We ran HSE on O_i in a-In-Ga-Zn-O (In:Ga:Zn = 3:1:1) (at a site where it rests at charge 0 as a peroxide ion, with O bonded to Ga at 1.89 Å, In at 2.23 Å, and O bonded to Zn at 2.03 Å, In at 2.24 Å) (remark: a learned potential made the glass; not checked against measurements, and a related check on crystals missed; the RPA puts such levels lower in energy; one site in one model) and found that its (2-/0) level's depth below the conduction band minimum is 0.46 eV.